CoCl2(10-14) with one added CoCl2 unit, reaction Co* + DME(g) → Co(DME)* (DME = 1,2-dimethoxyethane) at the added Co atom (originally bonded to 4 Cl), 1.49 nm² cell; RPBE//r²SCAN+rVV10 (remark: not checked against measurements; its electronic state is in doubt); reaction energy of the ligand's uptake -0.28 eV
the aqueous cleavage of the Si-Si bond of Si(OH)3-SiH2SiH3 (a cluster model of silicon) by HF, 3 further explicit waters, etchant at 1 mol/L, associative path; PBE0-D3(BJ)/SMD//B3LYP-D4 (remark: this method missed its lab check); Gibbs energy barrier at 25 °C (largest rise from the reactants or any minimum reached first) 65.6 kJ/mol; log10 of the Eyring rate per bond in s⁻¹ (25 °C, 1 mol/L of etchant) 1.3
3C-SiC in F-43m, P on Si's site next to a vacancy of Si, in its lowest form at each charge; r2SCAN (remark: the spin is unsure; not checked against measurements); lowest principal value of the elastic dipole (positive if it expands the crystal) (charge 0) -1.4 eV; middle principal value of the elastic dipole (positive if it expands the crystal) (charge 0) -0.7 eV; highest principal value of the elastic dipole (positive if it expands the crystal) (charge 0) 1.3 eV
reaction SiH3N(CH3)2* → N(CH3)2* + SiH3* on Ru/Si-terminated CsCl-type RuSi(110) precovered with 12.3 O per nm², 0.97 nm² surface supercell; harmonic transition-state theory on RPBE//rev-vdW-DF2 (remark: the surface itself rearranges; counts from the reactant's rearranged layer; the top may be too high, as its layer is in a higher form than the reactant's; the search may have missed a lower arrangement of the layer; may include a further rebuilding of the surface; may be too fast, as any rise to the separated fragments isn't counted); log10 of the reaction probability per collision from the gas (300 °C, if the layer doesn't block it) -32.9
quartz (SiO2) in P3221, no. 154, C-K pair (C_Si–K_i), charge 0, spin 1/2, about C1 symmetry, nucleus: K with 7 O at 2.35 to 2.80 Å and 1 C at 3.04 Å, part of the defect, 3.04 Å from the atom with the most spin; HSE06 (remark: the isotropic part lacks core polarization); principal ³⁹K hyperfine value (smallest in size) 3.15 MHz; principal ³⁹K hyperfine value (middle in size) 3.19 MHz; principal ³⁹K hyperfine value (largest in size) 3.88 MHz
a-In–Ga–Zn–O with cation ratio In:Ga:Zn = 1:3:6, O atom (bonded to 1 Ga and 3 Zn; to 1 Ga and 2 Zn without the defect; 2.46 Å from the defect) at interstitial H (charge -1; as H on metal; nearest metals Zn at 1.7 Å, Ga at 1.7 Å, Zn at 2.5 Å, Zn at 2.9 Å and Zn at 3.1 Å); r2SCAN (remark: not checked against measurements; a learned potential made the glass; usually not the lowest form at this charge; without the cell's charged background, about 0.2 eV higher per unit of positive charge; with the core hole its sign may differ); initial-state O 1s binding-energy shift (relative to its element's mean in the defect-free film) -0.67 eV; initial-state O 1s binding-energy shift (relative to the same atom without the defect) -0.14 eV
OH/NH-terminated β-Si3N4(0001) with 6.0 OH nm⁻² and 6.0 NH nm⁻², surface O atom (bonded to Si, and to Ta of the adsorbate; accepting an H bond from N; level with the adsorbate-free surface's top heavy atom) beside intact adsorbed TaCl5, surface concentration Γ = 0.67 nm⁻²; r²SCAN+rVV10 (remark: the surface is metastable, as it has a lower form; a bond of the surface opens); bond length O-Si 1.63 Å; bond length O-Ta (to the adsorbate) 2.00 Å; hydrogen-bond length from H to its acceptor (accepted from N) 1.79 Å
amorphous In-Ga-Zn oxide (In:Ga:Zn = 10:1:1), O atom (bonded to 3 In and 1 Ga; 3.02 Å from the defect) at interstitial H (charge +1; as a hydroxyl; nearest metals In at 2.6 Å, Ga at 2.7 Å, In at 2.7 Å, In at 3.3 Å and In at 3.4 Å); r2SCAN (remark: such values missed their lab check; a learned potential made the glass; includes a lasting rearrangement of the glass); quadrupole coupling C_Q of ¹⁷O -3.24 MHz; field-gradient asymmetry η 0.69
a parallel bilayer of MgBr2 on HfSe2 in AbC BcA stacking, sites lettered from the bottom, anions in capitals, strained to a common lattice; LDA (remark: not checked against measurements); energy relative to AbC AbC stacking 13.49 meV per unit cell; interlayer spacing between the facing atomic planes 3.145 Å; electrostatic potential step (vacuum above minus below) 81.8 mV; interlayer shear mode of rigid layers 11.3 cm-1; interlayer breathing mode of rigid layers 29.5 cm-1
HfC in Fm-3m, cleavage on the (110) plane; r2SCAN (remark: this method missed its lab check; leaves out plastic flow and lattice trapping); Griffith mode-I fracture toughness (lowest over the crack front's directions) 1.67 MPa m^0.5; Griffith mode-I fracture toughness (highest over the crack front's directions) 1.69 MPa m^0.5
a single Sn adatom at an A step (with a square microfacet) of Zn(0001); transition-state theory on RPBE with r²SCAN+rVV10's prefactor (remark: the same calculation in r2SCAN+rVV10 missed its lab check on barriers); rate per path of descending the step by a hop (25 °C) 7.6e+10 s⁻¹
pristine Cu(100), ordered monolayer of the thiol C6HF5S (R-SH → RS* + ½ H2, R = pentafluorophenyl), surface density 3.94 molecules per nm², 2 in each cell; rev-vdW-DF2 (remark: without the metal adatoms that real thiolates bind); mean number of bonds to the surface 4 per molecule; mean bond length from the molecule's S to the surface's Cu 2.34 Å
6-atom Sn cluster adsorbed on H-passivated Si(100)-2×1, one H bonded to every dimer atom, lowest-energy structure found, unreacted with the surface; r²SCAN+rVV10 (remark: this method missed its lab check; rests on an intact structure that is metastable against reacting with the surface); energy to split into adsorbed clusters of 3 and 3 atoms 3.84 eV
a-GaZnO (Ga:Zn = 1:2), O atom (bonded to 1 Ga and 2 Zn; to 1 Ga and 3 Zn without the defect; 3.77 Å from the defect) at an O vacancy with one H 3.8 Å away (charge -1; as H on metal; the missing O was bonded to 2 Ga and 1 Zn; the metals nearest to the vacant site are Zn at 1.7 Å, Ga at 1.8 Å, Zn at 2.1 Å, Zn at 2.4 Å and Zn at 2.8 Å); r2SCAN (remark: such values missed their lab check; a learned potential made the glass; metals trap two of the electrons, and in HSE06 such forms are almost never as stable as charge +1); quadrupole coupling C_Q of ¹⁷O 3.70 MHz; field-gradient asymmetry η 0.51
SiH3 adsorbed on a silicon-terminated C54 TiSi2(111) surface already carrying 1.7 C6H6 per square nanometer, 1.82 nm² surface supercell; r²SCAN+rVV10//rev-vdW-DF2 (remark: the same calculation in rev-vdW-DF2 missed its lab check on clean surfaces); formation energy (against SiH4(g) and H2(g)) -0.46 eV
elementary step (CH3)3CNH2* → CH3C(CH2)(CH3)NH2* + H* on Rh(111) precovered with 1.9 cyclopentadienyl groups per nm², 1.57 nm² surface supercell; harmonic transition-state theory on optB88-vdW//rev-vdW-DF2 (remark: the same calculation in rev-vdW-DF2 missed its lab check on clean surfaces' barriers; any barrier to entering the layer is left out; may be too fast, as any rise to the separated fragments isn't counted); log10 of the reaction probability per collision from the gas (300 °C, if the layer doesn't block it) -0.4
a shorted capacitor of polar (Pca21) HfO2 (001) between Ti-ended TiN(111) electrodes, 10 cation planes thick, rock-salt TiN strained to fit the film, abrupt single-domain model, polarization counted from cubic fluorite, planes counted from the interface that the polarization points away from; r²SCAN+rVV10 (remark: not checked against measurements); mean cation Bader charge in cation plane 1 2.18 e; mean cation Bader charge in cation plane 2 2.65 e; mean cation Bader charge in cation plane 3 2.65 e; mean cation Bader charge in cation plane 4 2.66 e; mean cation Bader charge in cation plane 5 2.66 e; mean cation Bader charge in cation plane 6 2.66 e
Zr in P63/mmc, Ir on Zr's site; optB86b-vdW on r²SCAN geometries (remark: not checked against measurements); solution energy (against bulk Ir) -0.69 eV
AlCl2F/NiAl(100) (Al-terminated); detailed balance with unit sticking on r²SCAN+rVV10//rev-vdW-DF2 (remark: the same calculation in rev-vdW-DF2 missed its lab check on binding energies); log10 of the desorption rate constant in s⁻¹ (200 °C) -14.1; log10 of the desorption rate constant in s⁻¹ (300 °C) -8.7; log10 of the desorption rate constant in s⁻¹ (400 °C) -5.0
wurtzite GaN, Mn-vacancy pair (Mn_Ga–V_N), charge 0, spin 5/2, about Cs symmetry, nucleus: Mn with 3 N at 2.06 Å, part of the defect and with the most spin; HSE06; net spin on the atom (in its Voronoi cell) 4.581 electrons; net s spin on the atom (in its PAW sphere) 0.034 electrons; net p spin on the atom (in its PAW sphere) 0.072 electrons; net d spin on the atom (in its PAW sphere) 4.256 electrons
pristine Cu2O(111), reacted AlMe3 (split into CH3Al (on O), CH3 (on O) and CH3CuO (with CuO from the slab, with no bond to the surface)), surface concentration Γ = 0.81 nm⁻²; r²SCAN on r²SCAN+rVV10 geometries (remark: another termination may be more stable; the surface is metastable, as it has a lower form; includes a rearrangement of the slab; other products may be lower); shift of the vacuum level by the adsorbate (relative to the adsorbate-free surface) -0.59 eV
In-doped layered hexagonal GaN (16.7% of cation sites, layers held flat), epitaxially strained to the (0001) plane of the wurtzite phase at +3% biaxial strain, single Ga40In8N48 SQS; LDA (remark: the same calculation in HSE06 missed its lab check); theoretical band gap (counting any defect levels) 1.38 eV
amorphous Ga-Zn oxide (Ga:Zn = 1:1), Zn atom (bonded to 4 O; 3.52 Å from the defect) at interstitial H (charge -1; as H on metal; nearest metals Zn at 1.6 Å, Ga at 1.8 Å, Zn at 2.4 Å, Ga at 3.0 Å and Zn at 3.1 Å); HSE06 on r²SCAN geometries (remark: such values missed their lab check; a learned potential made the glass; usually not the lowest form at this charge); quadrupole coupling C_Q of ⁶⁷Zn 22.3 MHz
free-standing (111) slab of polar orthorhombic (Pca21) HfO2 with 6 cation layers, P ∥ c, 1 × (OH⁻ at +P, H⁺ at −P), 2 Al_Hf + 1 V_O per 45 Å² cell, dopants mid-film; r²SCAN+rVV10 (remark: not checked against measurements; the doped film is only metastable); solution energy (taking up corundum and giving off monoclinic HfO2) 1.473 eV per Al
ZnCl2(ads) → ZnCl(ads) + Cl(ads) on Ru(0001) at a Zn precoverage of 15.7 nm⁻², 1.02 nm² surface supercell; optB88-vdW//rev-vdW-DF2 (remark: the same calculation in rev-vdW-DF2 missed its lab check on clean surfaces' barriers); activation barrier from the adsorbed reactant 0.04 eV; reverse activation barrier from the separately adsorbed products 0.14 eV; energy of the transition state relative to the gas-phase reactant -0.95 eV
ordered Hf0.5Zr0.5O2 in Pc, no. 7, C-Mg pair (C_O–Mg_Hf), polar orthorhombic, layer-by-layer Hf/Zr ordering on (001), defect charge -2, O site (nearest neighbors: 2 Hf at 2.04–2.14 Å, 1 Zr at 2.17 Å); r2SCAN (remark: such values missed their lab check); initial-state O 1s binding-energy shift from the perfect crystal (one atom 1.4 Å from the defect's centre) 0.70 eV; initial-state O 1s binding-energy shift from the perfect crystal (one atom 2.3 Å from the defect's centre) -0.79 eV; initial-state O 1s binding-energy shift from the perfect crystal (one atom 2.4 Å from the defect's centre) -0.69 eV; initial-state O 1s binding-energy shift from the perfect crystal (one atom 2.7 Å from the defect's centre) -0.60 eV; initial-state O 1s binding-energy shift from the perfect crystal (one atom 2.9 Å from the defect's centre) -0.59 eV; initial-state O 1s binding-energy shift from the perfect crystal (one atom 3.0 Å from the defect's centre) -0.69 eV
reaction SiH3Cl* → SiH2Cl* + H* on Si-terminated PtSi(011) (axes b < a < c) precovered with 4.4 PF3 per nm², 1.58 nm² surface supercell; rev-vdW-DF2 (remark: this method missed its lab check on clean surfaces' barriers; the layer has a lower arrangement that the search missed; counts from the reactant's rearranged layer; the search may have missed a lower arrangement of the layer; any barrier to entering the layer is left out); energy of the transition state relative to the gas-phase reactant -0.18 eV
monoclinic Ga2O3, Ca-Sn pair (Ca_Ga–Sn_Ga), q = +1, S = 1/2, 6-fold and 6-fold coordinated Ga sites with mean O–Ga distances of 2.00 and 2.00 Å, approximate C1 symmetry; HSE06; net spin on all the Ca atoms 0.00 electrons; net spin on all the Ga atoms -0.02 electrons; net spin on all the O atoms 1.02 electrons; net spin on all the Sn atoms 0.00 electrons
the reaction SiHF3* → SiHF2* + F* on Si/Ti-terminated Ti5Si3(0001); optB88-vdW//rev-vdW-DF2 (remark: not checked against measurements; the program warned about an electronic state); reaction energy (each species adsorbed separately) -1.13 eV
Ga dangling bond (backed by three N) with the Ga replaced by Mg, near the interface of SiO2 on the polar faces of Al0.25Ga0.75N, 0.6 Å into Al0.25Ga0.75N from its metal-face (0001) plane, which forms interface 1 with SiO2; HSE06 (remark: one site in one model; shallow levels aren't counted); stable charge across the gap of Al0.25Ga0.75N 0.00 e
pristine Mo(110), surface Mo atom (bonded to 10 Mo, and to Si of the adsorbate; level with the adsorbate-free surface's top heavy atom; one of 2 alike) beside intact adsorbed SiF2, surface concentration Γ = 0.89 nm⁻²; RPBE ΔSCF on r²SCAN+rVV10 geometries (remark: its lab check passed, but had no case like this); core-level Mo 3d5/2 binding energy (from the Fermi level, calibrated to one measured line) 227.56 eV; core-level Mo 3d5/2 binding-energy shift (relative to the substrate's own line) -0.34 eV
titanium in place of an zirconium atom in amorphous ZrB2, site average; r2SCAN (remark: not checked against measurements; a learned potential made the glass); substitution energy (against bulk Ti and bulk Zr) 0.07 eV